Compound	Space group	System	Method	Remark	Result
Cr3Se4	P-1, triclinic	titanium-on-chromium substitution (site 1 of 2), 1 in 12	DFT-HSE06	-	electronic density of states near the Fermi level (within about 0.4 eV) 0.047 states/eV per atom; spin polarisation in the vicinity of the Fermi level -33.90 %; total magnetic moment per cell 2 μB; largest single-site spin moment (m_max) 3.459 μB
Mg3AuN	Pm-3m, cubic	neutral magnesium interstitial, 40-atom cell, from the pure elements	SCAN	doubtful: it includes the strain energy of another functional's geometry	energy of formation 2.36 eV
In6N3PAs2	P31m, trigonal	(10-10) slab, 5.8 Å film	DFT-r2SCAN	-	E_vac − E_CBM 4.59 eV
Pb4SnSe2Te3	Imm2, orthorhombic	-	DFT-PBEsol	-	calculated HOMO-LUMO gap 0.181 eV